Calculated properties

compound	symmetry	case	method	remark	result
Al₃Ta	I4/mmm, no. 139	(213) surface, outer planes as cut: Al/Ta/Al/Al at depths of 0.0/0.4/0.7/1.1 Å, axes: 3.8 × 3.8 × 8.6 Å	rev-vdW-DF2	not checked against measurements	surface energy σ (at mid-range chemical potentials) 2.17 J m⁻²; surface energy σ (Al-poor limit) 2.14 J m⁻²; surface energy σ (Al-rich limit) 2.21 J m⁻²
elementary step W(C₂H₅)F₂* + * → W(C₂H₅)F* + F* on W(110)	-	-	rev-vdW-DF2	-	stretched W-F bond length in the TS geometry (bond breaking) 3.03 Å; imaginary frequency of the transition state (magnitude, rigid slab) 104 1/cm; net charge on the adsorbate at the saddle point (Bader partitioning) -0.84 e; ZPE correction to Ea,fwd -0.04 eV
amorphous multicomponent oxide with In, Ga and Zn cations in a mole ratio of 1:2:1	-	O atom (bonded to 1 In and 2 Ga; to 1 In and 3 Ga without the defect; 3.90 Å from the defect) at an O vacancy (charge +2; the missing O was bonded to 1 In and 2 Ga; nearest metals In at 1.8 Å, Ga at 1.9 Å, Ga at 2.2 Å, Ga at 3.5 Å and Zn at 3.7 Å)	DFT-r2SCAN	not checked against measurements; a learned potential made the glass; includes a lasting rearrangement of the glass; without the cell's charged background, about 0.2 eV higher per unit of positive charge; with the core hole its sign may differ	initial-state O 1s binding energy relative to the average for oxygen in the defect-free film 0.28 eV; initial-state chemical shift of the O 1s XPS binding energy from the same atom's defect-free value 0.35 eV
gas-phase reaction CrBr → Cr + Br	-	-	r²SCAN-D4//PBE0-D3(BJ)	-	BDE_298 318.7 kJ mol⁻¹
thermal ALD of Rh on Rh(211) from Rh(C2H4)2(acac), then N2H4	-	doses: 10 Pa for 2 s then 100 Pa for 10 s, with 5 s purges, acac: acetylacetonate	a mean-field microkinetic model on optB88-vdW//rev-vdW-DF2 (worse than guessing on published processes)	this model missed its lab check; every site acts as a step edge in the model; the model has no sink for the precursor's carbon, so any that stays limits growth; self-limited growth	net Rh atom uptake per ALD cycle at 400 °C 2.2 atoms/nm²
monoclinic HfO2	P21/c	S on O's site, on the 4e site with 3 Hf + 1 O neighbours at a mean 2.19 Å	DFT-r2SCAN	-	S–Hf nearest-neighbour bond length for charge -2 2.35 Å; off-center distance of the S dopant, charge state -2 1.11 Å
first transition state in the aqueous cleavage of the Si-C bond of Si(OH)3-CH3 (a cluster model of a low-k organosilicate) by H3PO4	-	3 further explicit waters, etchant at 1 mol/L, dissociative path; at this point: Si-C breaks and 2 H transfers	B3LYP-D4/C-PCM	-	internuclear distance of the scissile Si–C bond to the leaving group 1.998 Å; absolute value of the imaginary frequency 597 1/cm
β-Si3N4(0001) with 6.0 NH2 and 6.0 NH per nm²	-	surface N atom (bonded to 2 Si, and to Al of the adsorbate; 1.5 Å below the adsorbate-free surface's top heavy atom) beside the adsorbed product of the step N-AlMeCl* + NH3 → N-AlCl(NH2)* + CH4 (earlier: AlMe2Cl monomer binds at N-H and loses Me as CH4), coverage 0.67 per nm²	r²SCAN on r²SCAN+rVV10 geometries	the product may have lower forms	ground-state Bader charge of N -2.32 e; atoms-in-molecules (AIM) charge on N with the core vacancy present and its charge counted -1.72 e
F substituting for Te in free-standing monolayer 2H-WTe₂	-	-	DFT-HSE06	such sites, shapes and spins missed their lab check	M_tot (spin only, q = +1) 0.0 μB; d(F–W) to the nearest neighbour at q = +1 2.24 Å; Bader charge of the F atom in charge state +1 -0.77 e; M_tot (spin only, q = 0) 1 μB; d(F–W) to the nearest neighbour at q = 0 2.15 Å; Bader charge of the F atom in charge state 0 -0.78 e
In₃AlAs₄	P-43m, no. 215	Sb_Al center, an ordered alloy	DFT-HSE06	-	zero-phonon line energy E_ZPL for capture of a hole by the defect with charge +1 0.71 eV; lattice relaxation energy for hole capture by the +1 charge state 0.22 eV; mean energy of the phonons coupled to hole capture by a centre of charge +1 22 meV; lower limit of the Huang-Rhys parameter for hole capture at q = +1 10.0; classical activation energy for non-radiative capture of a hole by the defect with charge +1 0.28 eV; luminescence band maximum for radiative capture of a hole by the defect with charge +1 0.49 eV
NiSi	Pnma, no. 62	freestanding 0.77 nm (100) film, 12 atomic layers, both faces Si-terminated and cut 0.87 Å above the next Ni layer, with 5.4 F atoms/nm² adsorbed in an ordered layer on the top face	DFT-r2SCAN	this method missed its lab check on elements' work functions	work function Φ averaged over both faces 5.45 eV
4H-SiC	P6₃mc, no. 186	C_Si-Oᵢ pair, 4H polytype, charge 0, on the Si site with 4 C at 1.88 to 1.89 Å and the C site with 4 Si at 1.88 to 1.90 Å	DFT-r2SCAN	-	Bader charge of one C atom 3.5 Å from the defect center -2.73 e; Bader charge of one C atom 3.6 Å from the defect center -2.76 e; Bader charge of one C atom 3.7 Å from the defect center -2.69 e; Bader charge of one C atom 3.9 Å from the defect center -2.70 e; Bader charge of one Si atom 4.1 Å from the defect center 2.73 e
bilayer of a-HfO₂ on top of a-InGaZn₄O₇	-	added N atom (bonded to 3 Zn at 1.95 to 2.07 Å and 1 Hf at 2.04 Å; 1.2 Å into the amorphous InGaZn4O7 from the interface) at an O vacancy with 2 N in place of 2 O beside it (charge 0; 1.1 Å into the amorphous InGaZn4O7 from the interface) in a stack	r²SCAN ΔSCF on HSE06 geometries	atoms' shifts narrowly missed their lab check; one small model of the interface; includes a wider rearrangement of the stack	N 1s core-electron binding energy (CEBE) relative to Ev of amorphous InGaZn₄O₇, after one-point calibration to experiment 394.46 eV
*SiClCH₃ → *SiCH₃ + *Cl on NbSi₂(10-12) (Si-terminated)	-	-	optB88-vdW//rev-vdW-DF2	the same calculation in rev-vdW-DF2 missed its lab check; only an estimate, as no saddle converged	transition-state energy relative to the adsorbed reactant 0.26 eV
interstitial nitrogen in the Σ5 (310)[001] symmetrical tilt boundary of L1_2-ordered Al₃Sc	-	1.89 solute atoms per nm²	LAK + Landauer transport	the same calculation in r2SCAN missed its lab check on pure metals' clean boundaries; may not be converged	ΔRA relative to the clean boundary 0.46 fΩ m²; AR 2.27 fΩ m²; mean probability of electron backscattering at the interface 56.7 %; ballistic Landauer conductance per unit area 0.2495 ×10¹⁵ S/m²
clean C54-TiSi₂(001)	-	reaction [C5H7O2]* + Ru(tmm)(CO)3 → [C5H7O2]Ru(tmm)(CO)2* + CO (Ru(tmm)(CO)3 = tricarbonyl(trimethylenemethane)ruthenium) at a full inhibitor layer of acetylacetone (enol) (bound by Hacac → C5H7O2* + H*; 2.6 per nm²), less one molecule per cell,, 1.57 nm² cell	r²SCAN+rVV10	not checked against measurements; the slab has a lower form	final-state energy with products adsorbed, relative to reactants at infinite separation -0.87 eV
substrate-free Hf₀.₅Zr₀.₅O₂ film with a thickness of 7 cation layers, cut parallel to the (101) plane of the polar Pca21 crystal	-	polar axis c, Hf and Zr in alternate planes, bare	r²SCAN+rVV10	not checked against measurements	mean cation–anion bond length in cation layer 7 (numbered from the positively polarized face) 2.060 Å
polar orthorhombic (Pca21) Hf0.5Zr0.5O2 with Nd on 12.5% of the cation sites and compensating vacancies on 3.12% of the O sites	-	stress-free, one quasi-random Hf14Zr14Nd4O62 cell, single domain, axis 1 the long one and 3 along the polarization as counted from fluorite	DFT-PBEsol	not checked against measurements	piezoelectric strain coefficient d33 -1.8 pm/V; piezoelectric strain coefficient d31 1.7 pm/V; piezoelectric strain coefficient d32 -3.0 pm/V; piezoelectric strain coefficient d15 4.0 pm/V; piezoelectric strain coefficient d24 11.1 pm/V; effective d33,f of a film clamped by its substrate, along c -2.36 pm/V
Co substituting for Si at the coincidence interface of B20 CoSi(001) with TiN(001)	-	one antisite atom per 0.77 nm², matched at 4:9 surface cells, rotated by 0°, TiN strained by -2.4% and -2.4%	DFT-r2SCAN	not checked against measurements; an idealized interface, with no sites tried inside the TiN; the host has moments that may be an artifact; the interface was relaxed in a higher electronic state	minimum segregation energy over all sites, relative to a substitutional site in bulk CoSi (negative if bound) -1.03 eV
uncovered GaN (10-10) crystal face	-	etch step PF3(g) → F (on 1 Ga) + PF2 (on 1 Ga and 1 N) (PF3 breaking its P-F bond), 0.99 nm² cell	r²SCAN+rVV10	not checked against measurements; the path starts from an adduct; the saddle covers only a later part of the step; the saddle covers only part of the step	ΔE‡_rev 1.43 eV
gaseous TiF(OH)3⁻	-	doublet, anion of: fluorotrihydroxotitanium	ωB97X-D3(BJ)	-	ZPE correction 1.081 eV; harmonic frequency of the softest vibrational mode 83 1/cm; highest normal-mode frequency (harmonic) 3894 1/cm
wurtzite GaN with Be on 4.17% of the cation sites and Ti on 4.17% of the cation sites	-	stress-free, one quasi-random Ga44Be2Ti2N48 cell, single domain	DFT-PBEsol	not checked against measurements	elastic constant C11 336 GPa; elastic constant C12 128 GPa; elastic constant C13 97 GPa; elastic constant C33 368 GPa; elastic constant C44 89 GPa
V_O defect in amorphous InGaZnO₄ generated with a cooling rate of 270 K/ps	-	168-atom sample no. 8, Fermi level at the conduction band minimum, against ½O2	DFT-HSE06	a learned potential made the glass; not checked against measurements	defect formation energy at the lowest-energy site, q = 0 2.41 eV
gas-phase N₂H₄ activation by PtCl₂(CO) through oxidative addition to yield Pt(NH₂)₂Cl₂(CO)	-	-	CCSD(T)//ωB97X-D3(BJ)	the same calculation in ωB97M-V missed its lab check on activation energies; spin-contaminated; its basis overbinds saddles with such heavy atoms, so the barrier is probably too low	H(TS) − H(separated reactants) at 298 K on the singlet (S = 0) surface 20.2 kJ mol⁻¹